Simulation summary

- tetragonal NaAlSiS4 in I-4: r2SCAN, of the electrons alone, at long wavelengths index of refraction (n) 1.912, Δn 0.261
- triclinic Bi(BF4)F2 in P1: r2SCAN, of the electrons alone, at long wavelengths index of refraction (n) 1.584, Δn 0.108
- PbSnO3 in R3c: PBEsol, of the electrons alone index of refraction (n) 2.484, Δn 0.055
- tetragonal NaZnP in P4/nmm: r2SCAN, of the electrons alone, at long wavelengths index of refraction (n) 2.804, Δn 0.456
- orthorhombic RbLu2F7 in Cmmm: r2SCAN, of the electrons alone, at long wavelengths index of refraction (n) 1.469, Δn 0.011
- olivine-type Mg2SnS4: r2SCAN, of the electrons alone, at long wavelengths index of refraction (n) 2.257, Δn 0.196
- monoclinic FeP4 (iron tetraphosphide) in P2_1/c: r2SCAN, of the electrons alone index of refraction (n) 4.168, Δn 0.217
- SmBiV2O8 in I-4: r2SCAN, of the electrons alone, at long wavelengths index of refraction (n) 2.343, Δn 0.143
- tetragonal AcOBr (actinium oxybromide) in P4/nmm: r2SCAN, of the electrons alone, at long wavelengths index of refraction (n) 2.016, Δn 0.039
- triclinic ordered Sn0.5Si0.5F3 in P1: r2SCAN, of the electrons alone, at long wavelengths index of refraction (n) 1.567, Δn 0.046
- CuAlBr4 in P-42c: r2SCAN, of the electrons alone index of refraction (n) 1.831, Δn 0.044
- LuAlF6 in Pca21: r2SCAN, of the electrons alone, at long wavelengths index of refraction (n) 1.424, Δn 0.018
- Lu2TeS2 in Immm: r2SCAN, of the electrons alone, at long wavelengths index of refraction (n) 2.538, Δn 0.320
- rhombohedral PbTiF6 in R-3m: r2SCAN, of the electrons alone, at long wavelengths index of refraction (n) 1.760, Δn 0.054
- rhombohedral BaNb2O6 (barium metaniobate) in R3m: r2SCAN, of the electrons alone, at long wavelengths index of refraction (n) 2.186, Δn 0.018
- CaBr2O4 in Fddd: r2SCAN, of the electrons alone, at long wavelengths index of refraction (n) 1.973, Δn 0.398